First-principles data

Task: estimate the r²SCAN result for B19 RhMo.
Answer: nearest neighbours (Mo–Rh) 2.70 Å

Q: What does r²SCAN give for tetragonal CoMg2H5?
A: The nearest neighbours (Co–H) is 1.51 Å and the nearest neighbours (Mg–H) is 2.17 Å.

Q: What does r²SCAN+rVV10 give for tetragonal MgCsSb (P4/nmm, tetragonal)?
A: The nearest neighbours (Mg–Sb) is 2.93 Å and the nearest neighbours (Cs–Sb) is 3.82 Å.

Task: estimate the r²SCAN result for tetragonal Ni2YbP2 (I4/mmm, tetragonal).
Answer: nearest neighbours (Ni–P) 2.26 Å and nearest neighbours (Yb–P) 2.94 Å